Simulation summary

## dehydrated amorphous SiO2 surface exposing strained silicon atoms and bearing 1.4 free OH groups per square nanometer, C atom (bonded to 2 H, C and Ru) of intact adsorbed (2,4-dimethylpentadienyl)(ethylcyclopentadienyl)ruthenium, coverage 0.69 × 10¹⁴ cm⁻²
r2SCAN+rVV10 results
remark: one small patch, and a learned potential made the glass; the surface is metastable, as it has a lower form
shortest bond length C-H: 1.08 Å
longest bond length C-H: 1.09 Å
bond length C-C: 1.41 Å
bond length C-Ru: 2.21 Å
height above the adsorbate-free surface's top heavy atom: 1.2 Å